Within r2SCAN, trigonal As2Au2LiY (space group #164) (non-spin-polarized) is found to have a shear modulus G of 19 GPa and a Young's modulus (Y) of 50 GPa.
Within r2SCAN, monoclinic Ag2BrCl9Cs2La2 (space group #5) is found to have a computed band gap of 3.6 eV.
Within r2SCAN+U, rhombohedral FNi3O3 (space group #166) is found to have a crystal density of 5.52 g cm⁻³ and an electronic DOS g(E_F) of 0.28 per eV per atom.
rhombohedral AsCr2O6Sb (space group #146) was studied in r2SCAN+rVV10, where its magnetic moment per atom equals 0.0 μB/atom.